Simulation summary

DFT (r2SCAN) gives Ga2Pt2Sr (I4/mmm) a density of states at the Fermi level of 0.47 per eV per atom.
DFT (r2SCAN) predicts that Ca6Pt5 (Immm) has a density of states at the Fermi level of 0.28 per eV per atom.
DFT (r2SCAN) gives SrCo2Si2 (Cmcm) a density of states at the Fermi level of 0.087 per eV per atom.
DFT (r2SCAN) gives Al2Cu4TiHf (P4/mmm) a density of states at the Fermi level of 0.34 per eV per atom.
DFT (r2SCAN) gives CoYBC (P4/nmm) a density of states at the Fermi level of 0.52 per eV per atom.
DFT (r2SCAN) gives PdPtBi (C2/m) a density of states at the Fermi level of 0.51 per eV per atom.
DFT (r2SCAN) gives RhZrGe2 (Pbam) a density of states at the Fermi level of 0.59 per eV per atom.
DFT (r2SCAN) predicts that PdNiLa2Ge4 (Amm2) has a density of states at the Fermi level of 0.42 per eV per atom.
DFT (r2SCAN) gives Nb6TaHf (Amm2) a density of states at the Fermi level of 1.35 per eV per atom.
DFT (r2SCAN) predicts that GaZnZr4N2 (P-6m2) has a density of states at the Fermi level of 0.35 per eV per atom.
DFT (r2SCAN) gives GaIrFeTa (F-43m) a density of states at the Fermi level of 0.29 per eV per atom.
r²SCAN+rVV10 predicts that Y4GaTeSe2 (P2/m) has a density of states at the Fermi level of 0.42 per eV per atom.
DFT (r2SCAN) gives In3Au2La2 (C2/m) a density of states at the Fermi level of 0.66 per eV per atom.
DFT (r2SCAN) predicts that CuPd5Sc2 (Pbam) has a density of states at the Fermi level of 0.21 per eV per atom.
DFT (r2SCAN) predicts that Au2RhBa6S (R3) has a density of states at the Fermi level of 0.73 per eV per atom.
r²SCAN+rVV10 gives ThAc2LaP4 (P2/m) a density of states at the Fermi level of 0.24 per eV per atom.
DFT (r2SCAN) gives SnAu2Ag9 (P4/mmm) a density of states at the Fermi level of 0.28 per eV per atom.
DFT (r2SCAN) predicts that Y5Pt4 (Pnma) has a density of states at the Fermi level of 0.71 per eV per atom.
DFT (r2SCAN) predicts that Ga3Zn3Ir2Rh (P-62m) has a density of states at the Fermi level of 0.38 per eV per atom.
DFT (r2SCAN) gives Zn8AuCu4 (I4/mmm) a density of states at the Fermi level of 0.18 per eV per atom.
DFT (r2SCAN) predicts that Zn3RhZr4 (P4/mmm) has a density of states at the Fermi level of 0.47 per eV per atom.
DFT (r2SCAN) gives In7AgSr2 (P-4m2) a density of states at the Fermi level of 0.25 per eV per atom.
DFT (r2SCAN) gives Y2La2Ca3 (Cmmm) a density of states at the Fermi level of 1.27 per eV per atom.
DFT (r2SCAN) gives Pd6B (Fddd) a density of states at the Fermi level of 0.53 per eV per atom.